HSE06 run on BaAu2O2 (I41/amd) finished: formation energy = -1.12 eV/atom
HSE06 run on ZnGe4O9 (C2) finished: formation energy = -1.56 eV/atom
PBEsol run on Na2WO2F4 (C2/m) finished: formation energy = -2.46 eV/atom
PBEsol run on GaAl2PAs2 (Immm) finished: formation energy = -0.20 eV/atom
PET-OMat-S (machine-learned potential) run on PdAu5 (Cmmm) finished: formation energy = -0.07 eV/atom
RPA@r²SCAN run on La2AsTe (P4/mmm) finished: formation energy = -1.67 eV/atom
r2SCAN run on HfPtCu4 (F-43m) finished: formation energy = -0.43 eV/atom
HSE06 run on CsOsF6 (R-3m) finished: formation energy = -2.33 eV/atom